Q: What does PET-OMat (a learned potential that was trained on PBE), at its own relaxed structure and not DFT's give for Sc$_5$Si$_3$ [P6$_3$/mcm, hexagonal]?
A: The cell volume per atom is 19.6 Å³ per atom.

Q: What does MS2 give for Cr$_5$Ge$_3$ [I4/mcm, tetragonal]?
A: The ΔE$_f$ is -0.01 eV per atom.

Task: estimate the r²SCAN+D4 result for olivine NiLiPO$_4$.
Answer: ΔE$_f$ -2.21 eV per atom

Task: estimate the PBE+D3 result for TiFe$_2$O$_4$ [Imma, orthorhombic] (remark: D3 may have made this false).
Answer: spin moment at the Fe site 3.15 μB
In the lab, TiFe2O4 (phase not stated) shows an ordered moment of 4.2 μB (for Fe, 4.2 K).